silicon (111) surface, initially bare with a (2×2) adatom and rest-atom structure, with 2.6 × 10¹⁴ Br atoms/cm² adsorbed, 1.53 nm^2 surface supercell | r²SCAN+rVV10 | total number of ruptured back bonds in the cell: 0
monoclinic ZrO2 (P21/c), La on Zr's site next to Nb on Zr's site, in its lowest form at each charge | HSE06 (remark: the supercell may bias an open shell's anisotropy; not checked against measurements) | ΔEf (q = -1, EF = E_VBM) at a hydrostatic volume change ΔV/V0 = -1.5%: 202 meV | ΔEf (q = -1, EF = E_VBM) at a hydrostatic volume change ΔV/V0 = +1.5%: -206 meV | formation energy at +2% (001) biaxial strain relative to the unstrained crystal, charge state -1, Fermi level at the valence band maximum: -451 meV | ΔEf (q = -1, EF = E_VBM) at -1% strain under uniaxial stress along [100]: 96 meV | ΔEf (q = -1, EF = E_VBM) at +1% strain under uniaxial stress along [100]: -103 meV